First-principles data

DFT-PBEsol predicts that BeHg3S4 (I-42m) has a Debye temperature derived from elastic moduli of 217.0 K. DFT-PBEsol predicts that Cs5HBr4 (C2/m) has a Debye temperature derived from elastic moduli of 115.0 K. PET-OMat-S (machine-learned potential) predicts that Sc₂GeTe (R3m, no. 160) has a Debye temperature derived from elastic moduli of 297.2 K. PBEsol+D4 gives KIBr₂ (R3̄m, no. 166) a Debye temperature derived from elastic moduli of 95.81 K.